First-principles data

Sc<sub>Hf</sub>-N<sub>O</sub> in ordered Hf<sub>0.5</sub>Zr<sub>0.5</sub>O<sub>2</sub> in Pc, monoclinic (polar orthorhombic phase, Hf and Zr in alternate (001) planes, charge +3, spin 1/2, on the O site with 2 Hf and 1 Zr at a mean 2.11 Å, about C1 symmetry, nucleus: Zr with 7 O at 2.09 to 2.31 Å, 3.06 Å from the atom with the most spin) was studied in DD-PBE0 on HSE06 geometries (remark: the isotropic part lacks core polarization), where its axial ⁹¹Zr hyperfine coupling b (A∥ = a + 2b) equals -3.49 MHz.